First-principles data

r²SCAN+U predicts that Ag2BaMnO8V2 [#147] has a splitting (bipolar) of 0.00 eV.